KMg4Sb3 (R-3m) / r²SCAN / magnetic moment per atom 0.00 μ_B/atom
LiLaSi2S6 (C2) / r²SCAN / magnetic moment per atom 0.00 μ_B/atom
Ca6Rh (P-31m) / r²SCAN+rVV10 / mean atomic volume 37.2 Å³ per atom
Th3O4S2 (I4/mmm) / r²SCAN+rVV10 / magnetic moment per atom 0.00 μ_B/atom
Cs2Ba3S4 (C2/m) / r²SCAN+rVV10 / theoretical density 3.72 g/cm³ / decomposition energy ΔE_d (compound minus competing phases) 107 meV per atom / cohesive energy 4.23 eV atom⁻¹
KMnScSe3 (Cmcm) / r²SCAN+rVV10 / site magnetic moment (max.) 4.03 μB / μ_0M 0.00 T / energy advantage of parallel spin alignment over the best alternative arrangement -107 meV per magnetic atom
Li6B7C5 (P-62m) / GGA-PBE / modulus of elasticity in shear 105 GPa / modulus of elasticity in tension 251 GPa
YTa3C4 (P4/mmm) / r²SCAN / theoretical density 11.73 g/cm³ / cohesive energy 7.84 eV atom⁻¹ / total DOS at the Fermi energy 0.22 per eV per atom
HoFe4Ge2 (Pnnm) / GGA-PBE / incompressibility 126 GPa
ZnBe4Se5 (I-4) / r²SCAN / mean atomic volume 18.2 Å³ per atom
Cs2TeO3 (P3m1) / r²SCANh / mean atomic volume 27.1 Å³ per atom
MgSn4S8 (F-43m) / r²SCAN / E_form -0.58 eV atom⁻¹